Computed values

Task: estimate the DFT-PBEsol result for Zr3HfO8 (space group Pmm2) (remark: doubtful).
Answer: hole mass (harmonic mean over directions) 1.731 m_e

Task: estimate the PBE+D3 result for Cs2PbF6 (space group Fm-3m, No. 225) (remark: doubtful).
Answer: hole mass (harmonic mean over directions) 7.569 m_e